DFT results

- gaseous Ge(NH2)2, name: diamidogermanium: ωB97M-V without VV10//ωB97X-D3(BJ) (remark: not checked against measurements) orientationally averaged static electronic polarizability 7.87 Å³
- gaseous O2CH, name: the neutral radical of the formato ligand: ωB97M-V without VV10//ωB97X-D3(BJ) (remark: not checked against measurements) orientationally averaged static electronic polarizability 3.48 Å³